Simulation summary

CH₃CH* → CH₃C* + H* on the Si-terminated tetragonal WSi₂(112) surface by optB88-vdW//rev-vdW-DF2 (remark: not checked against measurements; the surface itself rearranges) => reaction energy (each species adsorbed separately) -0.36 eV
TiSi₂ (space group No. 70), C atoms randomly occupying interstitial sites, defect-to-lattice-site ratio 2.9:100, frozen ions, orientationally averaged by PBEsol + Kubo-Greenwood (remark: not checked against measurements) => residual resistivity 54.2 μΩ cm, residual resistivity per defect concentration 19 μΩ cm per % of sites